Computed values

Sc₃Sb₂Te (space group P3̄m1, #164) | r2SCAN | K0: 68 GPa
RbGaBiH (space group P3m1, #156) | PBEsol | K0: 23 GPa
PtTiGeSi (space group P4mm) | PET-OMat-S (machine-learned potential) | K0: 136 GPa
Cd₅NiO₆ (space group P31m, #157) | SevenNet-l3i5 (machine-learned potential) | K0: 102 GPa
Sc2Co9Ga (space group P4/mmm) | MACE-MPA-0 (machine-learned potential) | K0: 152 GPa
Cd2Zn3S2Se3 (space group Imm2) | PET-OMat-S (machine-learned potential) | K0: 55 GPa
Nb₇Cu (space group I4/mmm, #139) | PET-OMat-S (machine-learned potential) | K0: 160 GPa
Fe2Ir4GaAl (space group P4/mmm) | PBEsol | K0: 255 GPa
Cu3Au-type Pd₃Sn | r2SCAN | K0: 168 GPa
Sr₄Au₃Sb (space group I4/mmm, #139) | PET-MAD-S 1.6 (machine-learned potential) | K0: 40 GPa
Mg₂Cd₃ZnS₆ (space group P2/m, #10) | SevenNet-0 (machine-learned potential) | K0: 44 GPa
Y₄Ru₄Ga (space group C2/m, #12) | SevenNet-0 (machine-learned potential) | K0: 103 GPa
TaNb₂Co₂Al₇ (space group Cm, #8) | SevenNet-0 (machine-learned potential) | K0: 157 GPa
LaKSeTe (space group R3m, #160), at the lattice parameters of LaTlSeTe | r2SCAN | K0: 32 GPa
La₂Zr₂S₇ (space group Fd3̄m, #227) | SevenNet-l3i5 (machine-learned potential) | K0: 75 GPa
Sn₄SbAs₂ (space group P1, #1) | PET-OMat-S (machine-learned potential) (remark: doubtful: it relaxed to a cell whose proportions differ from the given one's by over 8%) | K0: 33 GPa
ZrIrSi (space group Pnma) | PBEsol | K0: 218 GPa
CsAsCl₆ (space group F4̄3m, #216) | HSE06 | K0: 4 GPa
Ag₈Sn₃ (space group C2/m, #12) | PBEsol | K0: 96 GPa
GdAlH6 (space group R-3m) | r2SCAN | K0: 76 GPa
RuFe2Al3 (space group P4/mmm) | SevenNet-l3i5 (machine-learned potential) | K0: 186 GPa
TiRuCoAl (space group Pmmm, #47) | HSE06 | K0: 222 GPa
RhAgIr₆ (space group P4/mmm, #123) | PBEsol | K0: 329 GPa
Y₄Co₄Ga (space group C2/m, #12) | PBEsol | K0: 93 GPa